Formula, Case, Theory, Remark, Isotropic ¹³⁹La hyperfine coupling a [MHz], Axial ¹³⁹La hyperfine coupling b (A∥ = a + 2b) [MHz]
hexagonal lanthana, "N–N defect pair (N_{O}–N_{O}), charge +2, spin 1, on the O site with 6 La at a mean 2.73 Å and the O site with 4 La at a mean 2.39 Å, about Cs symmetry, nucleus: La with 6 O at 2.31 to 2.86 Å and 1 N at 2.70 Å, 2.7 Å from the atom with the most spin, mean of 2 alike", r2SCAN on HSE06 geometries, the isotropic part lacks core polarization, 37.3, 7.10